| crystal | space group | case | method | remark | result |
|---|---|---|---|---|---|
| InGaBi<sub>2</sub> | P4/mmm | +4.5% equibiaxial strain in (001), other strain components zero | GGA-PBE | - | density of states within about 0.2 eV of the Fermi energy 0.598 states/eV per atom; mean Fermi velocity ⟨v<sub>F</sub>⟩ 8.410 10⁵ m/s; strain energy 26.02 meV/atom; mean biaxial stress (tension positive) 2.950 GPa |
| NiAs-type MoN | P63/mmc | - | GGA-PBEsol | - | density of states within about 0.2 eV of the Fermi energy 0.789 states/eV per atom; mean Fermi velocity ⟨v<sub>F</sub>⟩ 3.718 10⁵ m/s |
| SnTa<sub>2</sub>CGe<sub>2</sub> | P3m1 | - | rev-vdW-DF2 | - | density of states within about 0.2 eV of the Fermi energy 0.534 states/eV per atom |
| BaSrZrNbO<sub>6</sub> | F-43m | (110) plane strained biaxially by +1.6% | GGA-PBEsol | - | density of states within about 0.2 eV of the Fermi energy 0.209 states/eV per atom; strain energy 6.400 meV/atom; mean biaxial stress (tension positive) 4.668 GPa |
| AlCu | P4/mmm | (001) plane strained biaxially by +0.75% | GGA-PBEsol | - | density of states within about 0.2 eV of the Fermi energy 0.313 states/eV per atom; mean Fermi velocity ⟨v<sub>F</sub>⟩ 9.121 10⁵ m/s; strain energy 0.740 meV/atom; mean biaxial stress (tension positive) 1.134 GPa |
| In<sub>3</sub>NP<sub>2</sub> | Immm | - | GGA-PBE | - | density of states within about 0.2 eV of the Fermi energy 0.278 states/eV per atom |
| TiNbRu<sub>2</sub> | P4/mmm | - | GGA-PBEsol | - | density of states within about 0.2 eV of the Fermi energy 0.760 states/eV per atom; mean Fermi velocity ⟨v<sub>F</sub>⟩ 3.512 10⁵ m/s |
| VSnSe<sub>3</sub>S | - | 2D sheet, biaxially strained in plane by -1.6% | RPBE | - | density of states within about 0.2 eV of the Fermi energy 0.461 states/eV per atom; spin polarisation near the Fermi level 59.74 %; maximum local spin moment 1.026 μ_B |
| Ga<sub>2</sub>MnSi | Fm-3m | in the unit cell of Ni<sub>2</sub>MnSi | DFT-LDA | - | density of states within about 0.2 eV of the Fermi energy 0.836 states/eV per atom; mean Fermi velocity ⟨v<sub>F</sub>⟩ 4.050 10⁵ m/s; maximum local spin moment 0.000 μ_B |
| Ti2CrN3 | P-3m1 | +2.25% shear strain between [1-100] and [0001] | GGA-PBEsol | - | density of states within about 0.2 eV of the Fermi energy 0.481 states/eV per atom; spin polarisation near the Fermi level 13.63 %; maximum local spin moment 2.038 μ_B; strain energy 3.026 meV/atom; shear stress 4.685 GPa |
| Sr<sub>2</sub>MgBiO<sub>6</sub> | Fm-3m | - | GGA-PBE | - | density of states within about 0.2 eV of the Fermi energy 0.598 states/eV per atom; G<sub>VRH</sub> 52.33 GPa; polycrystalline Young's modulus (Hill) 134.5 GPa; elastic constant C<sub>11</sub> 196.7 GPa; elastic constant C<sub>12</sub> 57.90 GPa; elastic constant C<sub>44</sub> 43.26 GPa |
| Co<sub>5</sub>Pt<sub>2</sub>Cu | P3m1 | (0001) plane strained biaxially by +1.5% | DFT-LDA | - | density of states within about 0.2 eV of the Fermi energy 0.939 states/eV per atom; spin polarisation near the Fermi level -59.30 %; maximum local spin moment 1.831 μ_B |
| PbTiS<sub>3</sub> | Pm-3m | - | r2SCAN+rVV10 | - | density of states within about 0.2 eV of the Fermi energy 0.219 states/eV per atom |
| B1 hafnium(III) nitride | - | - | LDA+SOC | - | density of states within about 0.2 eV of the Fermi energy 0.299 states/eV per atom; mean Fermi velocity ⟨v<sub>F</sub>⟩ 10.78 10⁵ m/s |
| Pt<sub>3</sub>PdGeSi<sub>3</sub> | Pm | - | RPBE | - | density of states within about 0.2 eV of the Fermi energy 0.265 states/eV per atom |
| SrSnS3 | Amm2 | at 1.5 GPa | GGA-PBE | - | density of states within about 0.2 eV of the Fermi energy 0.233 states/eV per atom |
| CaMgMn<sub>2</sub>Bi<sub>4</sub> | Pmm2 | - | DFT-LDA | doubtful | density of states within about 0.2 eV of the Fermi energy 0.505 states/eV per atom |
| Al<sub>3</sub>Ni<sub>2</sub> | R-3m | (11-20) plane strained biaxially by +3% | GGA-PBEsol | - | density of states within about 0.2 eV of the Fermi energy 0.649 states/eV per atom; strain energy 14.12 meV/atom; mean biaxial stress (tension positive) 5.214 GPa |
| RuCo3Si4 | R3 | +1% uniaxial strain along [1-100], other dimensions held | revPBE | - | density of states within about 0.2 eV of the Fermi energy 0.572 states/eV per atom; spin polarisation near the Fermi level -48.64 %; maximum local spin moment 0.282 μ_B |
| RhPt | R-3m | - | r²SCAN | - | density of states within about 0.2 eV of the Fermi energy 1.634 states/eV per atom; mean Fermi velocity ⟨v<sub>F</sub>⟩ 4.373 10⁵ m/s |
| ZrTaGe2 | P4/mmm, tetragonal | - | GGA-PBE | - | density of states within about 0.2 eV of the Fermi energy 0.526 states/eV per atom; mean Fermi velocity ⟨v<sub>F</sub>⟩ 4.515 10⁵ m/s |
| Mo<sub>3</sub>Fe<sub>3</sub>AlGe | Pm | (010) plane strained biaxially by +0.8% | GGA-PBEsol | - | density of states within about 0.2 eV of the Fermi energy 0.800 states/eV per atom; spin polarisation near the Fermi level -5.29 %; maximum local spin moment 2.195 μ_B |
| HfMoS<sub>4</sub> | P-6m2 | - | r2SCAN+D3(BJ) | doubtful | density of states within about 0.2 eV of the Fermi energy 0.116 states/eV per atom |
| HfSnSe<sub>2</sub>Te<sub>2</sub> | P3m1 | - | SCAN | - | density of states within about 0.2 eV of the Fermi energy 0.167 states/eV per atom |